First-principles data

## BePd2 (space group I4/mmm, no. 139)
r2SCAN + SOC results
remark: not checked against measurements
electron-phonon coupling constant λ: 0.168
transport electron-phonon coupling constant λtr along a: 0.150
λtr,c: 0.186
logarithmic average phonon frequency ω_log: 20.1 meV

## reaction Ta(CH3O)5(g) + 2 SiH4(g) → TaSi2(s) + 5 CO(g) + 23/2 H2(g)
r2SCAN+rVV10//rev-vdW-DF2 results
remark: this method missed its lab check, putting depositions too far uphill
ZPE-uncorrected reaction energy (electronic energies only): 11.14 eV
free energy change of the reaction at 200 °C, 1 bar of each gas: 1.10 eV
free energy change of the reaction at 300 °C, 1 bar of each gas: -0.58 eV
free energy change of the reaction at 400 °C, 1 bar of each gas: -2.28 eV

## α-cristobalite SiO2(101) with 4.9 single silanols per nm², C atom (in a molecule with no bond to the surface; bonded to H and 2 N; C-N 1.33 Å) of intact adsorbed 1,2,4-triazole, coverage 0.61 per nm²
r2SCAN+rVV10 results
length of the C–H bond: 1.08 angstrom
z − z(top heavy atom of the adsorbate-free surface): 1.3 angstrom

## pseudomorphic In0.5Ga0.5As on InP(001), mean line of the regular P atoms inside the InP in a stack
PBEsol ΔSCF on HSE06 geometries results
remark: one small model of the interface; the alloy is an ordered stand-in
binding energy Eb of phosphorus 2p3/2 electrons from the top of the In0.5Ga0.5As valence band, anchored to one experimental line: 128.57 eV

## Al(acac)Cl* → Al(acac)* + Cl* on the Al/Co-terminated CoAl(110) surface, acac: acetylacetonate
r2SCAN+rVV10//rev-vdW-DF2 results
remark: the same calculation in rev-vdW-DF2 missed its lab check; the program warned about an electronic state; the slab's lower magnetic state isn't used
activation energy from the adsorbed reactant: 0.47 eV

## pristine Cu(111), reaction Hf(OtBu)4 → Hf(OtBu)3* + OtBu* (Hf(OtBu)4 = tetrakis(tert-butoxo)hafnium) at a full inhibitor layer of butanethiol (bound by BuSH → C4H9S* + ½ H2; 6.1 per nm²), surface cell area 1.48 nm²
r2SCAN+rVV10 results
remark: a surface atom is drawn up, over an unknown barrier; an inhibitor lifts off the surface, over an unknown barrier; an unconfirmed saddle; includes a rearrangement of the surface; the inhibitors move aside, over an unknown barrier
reacting Hf-O distance at the transition state: 3.00 angstrom
reacting Hf-Cu distance at the transition state: 2.70 angstrom
reacting O-Cu distance at the transition state: 1.79 angstrom

## an O vacancy in amorphous Ga-Zn oxide (Ga:Zn = 1:5), 150-atom sample no. 4, Fermi level at the conduction band minimum, against ½O2
HSE06 hybrid DFT results
remark: a learned potential made the glass; not checked against measurements
formation energy of the most favorable site in the +2 charge state: 3.09 eV
formation energy of the most favorable site in the 0 charge state: 2.86 eV

## dimerized Si(100)-(2×1) surface saturated with one Cl atom per dimer atom, reaction HfCl4 → HfCl4 (which only trades Cl with the surface, and is left with no bond to it), 1.18 nm² supercell, gas pressure 10 Pa
transition-state theory on r2SCAN+rVV10 results
remark: this method missed its lab check on sticking probabilities; a product has no bond to the surface, and might desorb
log10 kr (reverse reaction, kr in s⁻¹) at 250 °C: 3.3

## Ir(ads) on the MnP-type IrSi(011) surface (Si termination), unreconstructed surface, lowest-energy termination
RPBE + transition-state theory with r2SCAN vibrations results
remark: the same calculation in r2SCAN missed its lab check on pure metals' adatoms; the perfect crystal would probably distort at 0 K; the crystal distorts easily, so it may depend on the cell; may not be converged with the cell's size
log10 of the mass-transfer surface diffusivity δs·Ds in cm^3/s across [100] at 100 °C, stoichiometric composition: -41.3
log10 of the mass-transfer surface diffusivity δs·Ds in cm^3/s across [100] at 300 °C, stoichiometric composition: -30.5
log10 of the mass-transfer surface diffusivity δs·Ds in cm^3/s across [100] at 400 °C, stoichiometric composition: -27.5

## clean (-111)-oriented slab of monoclinic HfO2, reaction Hf(OiPr)3* + iPrOH(g) → Hf(OiPr)4* + H* (on O) at a top Hf atom (originally bonded to 6 O), 1.31 nm² supercell
HSE06-D3(BJ)//r2SCAN+rVV10 results
remark: not checked against measurements; a state may be metastable; crowded by its periodic images; the last uptake includes an O atom's return to its site
energy change on ligand uptake: -1.11 eV

## pristine Ru(0001), inhibitor layer of 3-hexyne (bound by hexyne → C6H9* + ½ H2), surface cell area 1.57 nm²
rev-vdW-DF2//r2SCAN+rVV10 results
remark: r2SCAN+rVV10 missed its lab check on layers' densities and losses
reaction energy per newly adsorbed molecule as the surface density rises from 0 to 0.6 molecules/nm²: -2.88 eV
reaction energy per newly adsorbed molecule as the surface density rises from 0.6 to 1.3 molecules/nm²: -2.81 eV
reaction energy per newly adsorbed molecule as the surface density rises from 1.3 to 1.9 molecules/nm²: -2.76 eV
reaction energy per newly adsorbed molecule as the surface density rises from 1.9 to 2.5 molecules/nm²: -2.60 eV
reaction energy per newly adsorbed molecule as the surface density rises from 2.5 to 3.2 molecules/nm²: -1.09 eV
reaction energy per newly adsorbed molecule as the surface density rises from 3.2 to 3.8 molecules/nm²: -0.45 eV

## reaction CH3C* → CH3* + C* on Si-terminated TiSi(210) (axes b < c < a)
rev-vdW-DF2 results
remark: this method missed its lab check
activation energy from the adsorbed reactant: 2.10 eV

## one Re atom on defect-free freestanding single-layer 1H-MoS2, in its adsorbed configuration
r2SCAN+rVV10 results
remark: this method missed its lab check
d⊥ from the sheet mid-plane: 2.79 angstrom

## beta-Si3N4 (space group P63/m), Sb on N's site, in its lowest form at each charge
DD-r2SCAN results
remark: not checked against measurements
lowest principal value of the defect elastic dipole, q = -2, Fermi energy at the valence-band maximum (expansion positive): 8.0 eV
second-largest principal value of the elastic dipole tensor Pij at q = -2 with the Fermi level at the valence band edge (positive sign for expansion): 28.7 eV
largest principal value of the elastic dipole tensor in charge state -2 with the Fermi level at the VBM (positive for lattice expansion): 38.8 eV

## monoclinic (P21/c) Hf0.5Zr0.5O2 with Y on 3.12% of the cation sites, Ga on 3.12% of the cation sites and compensating vacancies on 1.56% of the O sites, stress-free, one quasi-random Hf15Zr15YGaO63 cell
r2SCAN meta-GGA results
⟨ε^S⟩, static relative permittivity: 18.8
lowest eigenvalue of the clamped static dielectric tensor: 16.2
intermediate principal component of the static permittivity tensor (clamped): 19.5
ε_max^S (static, largest principal value): 20.8

## Mo at the Cu(111)/β-Si3N4(0001) coincidence interface, Γ = 1/0.50 atoms/nm², 9:1 interface supercell, twisted by 0°, Si3N4 lattice strained -0.3% and -0.3%
r2SCAN meta-GGA results
remark: not checked against measurements; an idealized interface, with no sites tried inside the Si3N4; the conductor would break within itself first; the fracture surfaces are metastable
surface segregation energy, substitutional solute in bulk Cu to the Cu fracture surface, negative if bound: 0.05 eV